First-principles data

Calculations on an additional gallium atom in the amorphous Zr41Si11N48 matrix (relaxed from the largest voids, mean over sites) with RPBE on r2SCAN geometries (remark: not checked against measurements; a learned potential made the glass; the glass settled further at some sites) yield a formation energy in the Ga-rich limit (bulk Ga reference) of 0.74 eV.
Calculations on substitutional chromium next to a tantalum vacancy (CrTa–VTa) in body-centered cubic elemental tantalum (in the lowest form on its migration path) with RPBE (remark: the same calculation in PBEsol missed its lab check) yield an Ω_rel of -14.9 Å3.
With LAK on r2SCAN geometries, we obtain for an O atom (bonded to 4 In; to 3 In without the defect; 3.76 Å from the defect) at interstitial H (charge -1; as a hydroxyl; nearest metals In at 2.5 Å, In at 2.6 Å, In at 2.7 Å, In at 2.8 Å and In at 2.9 Å) in amorphous In2O3 (remark: such values missed their lab check; a learned potential made the glass; it may ionize in a larger cell; metals trap two of the electrons, and in HSE06 such forms are almost never as stable as charge +1; includes a lasting rearrangement of the glass) a ¹⁷O quadrupole coupling C_Q (eQV_zz/h) of 2.87 MHz.
Calculations on polar orthorhombic (Pca21) HfO2 with La on 12.5% of the cation sites and compensating vacancies on 3.12% of the O sites ((001) film at +2% biaxial strain, one quasi-random Hf28La4O62 cell) with r2SCAN+rVV10 (remark: the polar phase is strongly distorted) yield an effective coordination number of La of 7.1, an average bond length l_av of La of 2.442 Å, an effective coordination number of Hf of 6.3, an average bond length l_av of Hf of 2.132 Å, an effective coordination number of O of 3.1 and an average bond length l_av of O of 2.146 Å.
Calculations on carbon substituting for oxygen next to silicon substituting for hafnium (CO–SiHf) in monoclinic hafnium(IV) oxide (on the O site with 4 Hf neighbours at a mean 2.20 Å, net spin 0 μB at charge 0 and 1 μB at charge -1) with r2SCAN (remark: it has rearranged away from the named sites; one charge is never the lowest (negative U); a lower electronic state was found; one vibration describes it poorly; the host also self-traps holes; such barriers missed their lab check, and real ones can be far lower) yield an E_b,p (classical, CC diagram, q = -1 before capture) of 0.16 eV.
Calculations on the reaction Rh(acac)3* → Rh(acac)2* + acac* on Rh(111) predosed with 0.6 acac per nm² (1.57 nm² cell, acac: acetylacetonate) with rev-vdW-DF2 (remark: this method missed its lab check on clean surfaces' barriers; an earlier saddle may be higher) yield an activation energy from the adsorbed reactant of 1.53 eV.
With RPBE on rescaled r2SCAN geometries, we obtain for a sulfur interstitial defect (S_i) in RhSi (rhodium monosilicide) [Pnma] (most stable site, S next to 1 Si and 3 Rh, host Si displaced off the lattice sites, S taken from H2S with release of H2) (remark: not checked against measurements) a solution energy E_sol excluding zero-point energy of 3.95 eV and a ZPE-corrected solution energy (ZPE from r2SCAN) of 3.90 eV.
Calculations on polar orthorhombic (Pca21) HfO2 with Sr on 6.25% of the cation sites and compensating vacancies on 3.12% of the O sites ((001) film at 0% biaxial strain, one quasi-random Hf30Sr2O62 cell, lowest unconstrained path found for polarization reversal in 32 formula units) with HSE06 on r2SCAN+rVV10 geometries yield a computed energy gap (at the transition state) of 5.27 eV.
With r2SCAN+rVV10, we obtain for the etch step (*N)2(*NH)Zr(NH2) + HF(g) + H2O(g) → (*N)2(*NH)ZrF + H2O(g) + NH3(g) (HF replacing NH2, with H2O as the proton's relay; Zr in place of the reacting Si atom; the site also has a dative bond to *NH) on β-Si3N4(0001) slab capped with 6.0 NH2/nm² and 6.0 NH/nm² (1.50 nm² cell) (remark: not checked against measurements; a proton is already shared or passed in the adsorbed state) an E_coads (both molecules before reaction, negative when bound) of -1.53 eV.
Calculations on the band of the bend of OH bonded to Si (mixed with the Si-O stretch of OH bonded to Si; motion of the slab's own bonds; the lower in wavenumber of 2 such; 2 modes per cell) at the reacting site before the step Zn-O-H* + HfCl4 → Zn-O-HfCl3* + HCl (earlier: ZnMe2 binds at O-H and loses Me as CH4, then H2O replaces the grafted group's Me with OH, releasing CH4) on alpha-cristobalite SiO2 (101) surface carrying 4.9 × 10¹⁴ single silanols/cm² (1.6 nm² cell) with r2SCAN+rVV10 yield a participation of the named motion in the band of 61 %.
With RPBE, we obtain for InAs (indium monoarsenide) [F-43m] (in tension along [210], other stresses relaxed) a tensile stress (true) at 15% extension of 6.83 GPa, a tensile stress (true) at 17.5% extension of 7.47 GPa, a tensile stress (true) at 20% extension of 7.94 GPa, a tensile stress (true) at 22.5% extension of 8.25 GPa, a tensile stress (true) at 25% extension of 8.43 GPa and a tensile stress (true) at 27.5% extension of 8.50 GPa.
Calculations on Y on Zr's site in monoclinic ZrO2 [P21/c] (charge +1, spin 1, about C1 symmetry, nucleus: Zr with 7 O at 2.09 to 2.17 Å, 2.17 Å from the atom with the most spin) with r2SCAN on HSE06 geometries (remark: a lower, rearranged state exists) yield a spin density integrated over the atom's Voronoi cell of -0.032 electrons.
Calculations on the Mn_Cu–F_Cu defect pair in Cu (copper) [Fm-3m] (108-site supercell, 2.01 Å apart, on lattice sites 2.53 Å apart, sharing 4 host neighbours) with r2SCAN yield a V_rel(pair) − ΣV_rel(isolated defects) of 0.9 Å3, a max. displacement of a matrix atom of 0.12 Å, a Bader charge on Mn of 0.86 e, a shortest manganese-copper distance of 2.56 Å, a distance of the manganese atom from its nominal lattice position of 0.02 Å and a Bader charge on F of -0.76 e.
With r2SCAN, we obtain for Fe substituting for In, with H added, near the a-HfO2/a-In2O3 interface (3.0 Å into the amorphous In2O3 from interface 1) (remark: one site in one model; includes a wider rearrangement of the stack; not checked against measurements) an energy to release H to an interstitial site 4.9 Å into amorphous In2O3, Fermi level at the VBM of amorphous In2O3 of -0.17 eV and an E_bind (> 0 if bound) relative to interstitial H 4.9 Å into amorphous In2O3, E_F at mid-gap (a-In2O3) of -0.17 eV.
Calculations on reacted H2Se (split into HSe (on Ta) and H (on N)) on bare cubic TaN(100), distorted (coverage 0.65 per nm²) with r2SCAN on r2SCAN+rVV10 geometries (remark: the thin slab distorts; the surface is metastable, as it has a lower form; other products may be lower) yield a work function after adsorption of 3.60 eV.
With r2SCAN+rVV10, we obtain for rs-AlN doped with 8.33 cation% Ti and 8.33 anion% C (stress-free, one quasi-random Al44Ti4C4N44 cell) an effective coordination number of C of 5.9 and an average bond length l_av of C of 2.038 Å.